HSE06 hybrid DFT run on Pb5Se2Te3 in Immm, (100) surface, film thickness 6.7 Å (remark: doubtful: the cells may differ in a second way, such as a distortion that only some of them made, so their differences needn't come from the stated change) finished: electron affinity χ = 4.0 eV
DFT (PBEsol) run on Ti5Mn4Cu in P4/mmm finished: elastic tensor component C13 = 121.7 GPa, elastic tensor component C33 = 254.9 GPa, elastic tensor component C44 = 29.44 GPa, highest spin moment of any atom = 0.776 μ_B, Poisson's ratio νH in the Hill approximation = 0.371, polycrystalline longitudinal sound velocity = 6.012 km s⁻¹